Computed values

An O atom (neighbours In at 2.02 Å (which has 4 O), In at 2.06 Å (6 O), In at 2.22 Å (6 O); 3.05 Å from the defect) at an O vacancy holding one H (charge +1; as H on metal; the missing O was bonded to 3 In and 1 Ga; nearest metals Ga at 1.8 Å, In at 2.3 Å, In at 2.4 Å, In at 2.8 Å and In at 3.7 Å) in amorphous In-Ga oxide (In:Ga = 3:1) was studied in r2SCAN (remark: such values missed their lab check; a learned potential made the glass), where its oxygen-17 quadrupolar coupling C_Q equals 5.58 MHz and its EFG asymmetry parameter η equals 0.23.